Simulation summary

B3LYP-D4/C-PCM run on first intermediate in the aqueous cleavage of the Ge-Ge bond of GeH(OH)2-GeH3 (a cluster model of germanium) by NH2O⁻, 3 further explicit waters, etchant at 1 mol/L, associative path; at this point: adduct finished: distance between the central Ge and the leaving Ge = 2.439 Å